F-terminated Si(100)-(2×1) (one F per dimer atom), etch step (*Si)SnF3 + HF(g) → *SiH + SnF4(g) (HF breaking the last Sn-Si back bond; once the site has reacted with 2 F2; Sn in place of the reacting Si atom), 1.18 nm² supercell by r²SCAN+rVV10 (remark: may include the relief of strain in an etched pit) -> outward surface dipole change per cell from before to after the step, with any gas-phase product removed 0.27 e Å
β-Si₃N₄(0001) (OH: 6.0 nm⁻², NH: 6.0 nm⁻²), etch step (*N)2(*NH)Si(OH) + HF(g) → (*N)2SiF(OH)···*NH2 (HF adding across the Si-N back bond (to *NH)), 1.50 nm² supercell by r²SCAN+rVV10 (remark: the surface is metastable, as it has a lower form) -> Δμz per cell (surface with adsorbed products − initial surface, z pointing out of the surface) 0.33 e Å
2×2-reconstructed InP(001) covered with adsorbed hydrogen, reaction As4(g) → As4* (adsorption of a growth species), one H on each dimer, 1.39 nm² cell by r²SCAN+rVV10 -> change in the cell's outward dipole (with the molecule adsorbed, from the slab before adsorption) 0.15 e Å
amorphous SiO₂ with 4.1 × 10¹⁴ Si-CH₃ groups/cm², etch step (*O)3Si(CH3) + H2O(g) → (*O)2Si(CH3)(OH) + *OH (H2O breaking the Si-O back bond), Si center with bond distances of 1.62, 1.64 and 1.67 Å to O and 1.85 Å to C before reaction, 1.62 Å bond cleaved, 1.45 nm² simulation cell by r²SCAN+rVV10 (remark: may include the release of crowding strain; one patch of a glass that a learned potential made; one site of one small amorphous model) -> Δμz per cell (surface with adsorbed products − initial surface, z pointing out of the surface) -0.04 e Å
Ge(111) surface with each topmost Ge atom bonded to one H atom, etch step (*Ge)3GeH + HF(g) → (*Ge)2GeHF + *GeH (HF breaking the Ge-Ge back bond), 1.25 nm² supercell by r²SCAN+rVV10 -> out-of-plane dipole change per cell at the transition state (relative to the surface before reaction, positive outwards) -0.14 e Å, Hirshfeld atomic charge q(F) of the reacting atom at the TS -0.14 e, Hirshfeld atomic charge q(H) of the reacting atom at the TS 0.04 e, Δμz per cell (surface with adsorbed products − initial surface, z pointing out of the surface) -0.16 e Å
fluorinated rutile GeO2(110), with 5.6 terminal F and 5.6 bridging F per nm², etch step *GeF2 + HF(g) → *GeF2-F + H (on 1 O) (HF splitting its H-F bond), at a site with one Ge that starts bonded to O at 1.84, O at 1.84, O at 1.86, O at 1.86, F at 1.92 and F at 1.92 Å, 1.07 nm² cell by r²SCAN+rVV10 (remark: other bonds change too; sensitive to the slab's thickness) -> out-of-plane dipole change per cell at the transition state (relative to the surface before reaction, positive outwards) -0.13 e Å
clean GaP(110), reaction GaCH3(g) → GaCH3* (adsorption of a growth species), 1.25 nm² cell by r²SCAN+rVV10 -> change in the cell's outward dipole (with the molecule adsorbed, from the slab before adsorption) 0.22 e Å
H-covered 4H-SiC(000-1), neutral S atom on C's site, 0.98 nm² cell by r²SCAN+rVV10 (remark: includes a rearrangement of the surface) -> change in the cell's outward dipole (with S in the third atomic layer, from the slab with S in the fifth atomic layer) 0.16 e Å
AlN(0001) with 75% of the top-layer Al atoms terminated by OH and 25% by H₂O, etch step *Al + *OH + HF(g) + H2O(g) → *Al-F + H2O(g) + H2O(g) (HF turning OH into H2O, with H2O as the proton's relay), 1.00 nm² supercell by r²SCAN+rVV10 (remark: other bonds change too; the polar slab has an unscreened field; the surface is metastable, as it has a lower form) -> outward surface dipole change per cell from before to after the step, with any gas-phase product removed -0.08 e Å
Cl-terminated Si₀.₅Ge₀.₅(100)-(2×1) with one Cl per dimer atom, etch step (*Si)GeCl3 → *SiCl + GeCl2(g) (GeCl2 leaving; once the site has reacted with 2 HCl), at the Ge initially coordinated to three Cl (2.15, 2.16, 2.16 Å) and one Si (2.45 Å), cleavage of its 2.16 and 2.45 Å bonds, 1.22 nm² surface cell by r²SCAN+rVV10 (remark: includes the strain of a crowded layer; one random arrangement of the alloy) -> out-of-plane dipole change per cell at the transition state (relative to the surface before reaction, positive outwards) 0.01 e Å, Hirshfeld atomic charge q(Si) of the reacting atom at the TS 0.07 e, Hirshfeld atomic charge q(Ge) of the reacting atom at the TS 0.28 e, Hirshfeld atomic charge q(Cl) of the reacting atom at the TS -0.07 e
bare (101̄0) surface of wurtzite ZnO, etch step CHF3(g) → CHF2 (on 1 O) + F (on 2 Zn) (CHF3 breaking its C-F bond), 1.34 nm² supercell by r²SCAN+rVV10 -> Δμz per cell (surface with adsorbed products − initial surface, z pointing out of the surface) -0.16 e Å
hydroxylated monoclinic ZrO2(001), with 7.5 bridging OH per nm², reaction O-H* + HfCp(NMe2)3 → O-Hf(C5H5)(NMe2)2* + HNMe2 (first ligand exchange), 1.07 nm² surface cell by r²SCAN+rVV10 -> outward dipole moment change Δμ per cell after the reaction step, relative to the surface before it, excluding any gas-phase product 0.13 e Å
clean Si(001)-2×1, strained by −3.0% in its plane, reaction Sb (adatom) + Si (top layer) → Sb (top layer) + Si (adatom) (incorporation of an adatom), 2.22 nm² surface cell by r²SCAN+rVV10 -> change in the cell's outward dipole (with Sb in the top layer, and the Si atom that it displaced as an adatom nearby, from the slab with Sb as an adatom) -0.03 e Å